Compound & Symmetry & Case & Functional & Computed smallest direct gap [eV] \\
\hline
Sn2PtS6 & R-3, rhombohedral & 2D sheet, 2-layer slab & sX-LDA & 2.375 \\
Pb3Sn2S5 & C2/m & (010) surface, 8.2 Å film & HSE & 1.645 \\
SrSnS2 & Cm, monoclinic & (010) slab, 8.8-Å-thick slab & GW (G₀W₀@PBE) & 1.913 \\
Pb4SSe2Te & P4/mmm, tetragonal & (110) slab, 12.3-Å-thick slab & HISS+SOC & 1.002 \\
Hf2SnSe6 & C2/m & sheet, 1 layer & HSE06+D3 & 1.762 \\
Ga2BP3 & Cm, monoclinic & (010) slab, 16.3-Å-thick slab & HSE & 1.490 \\
SrY2F8 & C2, monoclinic & (001) slab, 10.3-Å-thick slab & HSE & 8.553 \\
hafnium(IV) silicate & I41/amd, tetragonal & (110) slab, 7.0-Å-thick slab & PBE0@PBE & 6.863 \\
PtGeTe & Pca21, orthorhombic & - & HSE & 0.824 \\
Hf2Sn3S9Se & Cm & sheet, 1 layer & TASK & 2.173 \\
Fr4OCl2 & I4/mmm, tetragonal & (100) slab, 14.5-Å-thick slab & BLYP & 0.293 \\
HgZn2Te3 & Imm2, orthorhombic & (010) slab, 6.6-Å-thick slab & r²SCAN & 1.679 \\